Computed values

Compound & Space group & System & Method & Result \\
\hline
Nb2CoLaO7Br & P4/mmm, No. 123 & biaxially strained by +0.75% in the (001) plane & r2SCAN meta-GGA & unit cell dimension a 3.917 Å; c 11.76 Å; mass density 5.300 g/cm³; average nearest-neighbor distance 2.056 Å; shortest Br–neighbor distance in the first coordination shell 2.769 Å; maximum first-shell Br–neighbour separation r_max 2.769 Å \\
AuAgTi6 & Pm-3, No. 200 & - & r2SCAN meta-GGA & unit cell dimension a 5.104 Å; mass density 7.394 g/cm³; average nearest-neighbor distance 2.615 Å \\